## SiF2 adsorbate on Mo(110)
detailed balance with unit sticking on RPBE//rev-vdW-DF2 results
remark: the same calculation in rev-vdW-DF2 missed its lab check on binding energies
log10(k_d/s⁻¹) for desorption at 200 °C: -3.1
log10(k_d/s⁻¹) for desorption at 300 °C: 0.3
log10(k_d/s⁻¹) for desorption at 400 °C: 2.6